First-principles data

Mn(BH4)2 (space group P-4n2) was studied in r²SCAN, where its number of electrons in occupied 3d states per Mn atom equals 5.3, its occupied Mn 3d band center relative to the valence band maximum equals -1.58 eV, its number of electrons in occupied 2p states per B atom equals 2.8, its occupied B 2p band center relative to the valence band maximum equals -2.55 eV, its number of electrons in occupied 1s states per H atom equals 1.0 and its occupied H 1s band center relative to the valence band maximum equals -3.81 eV.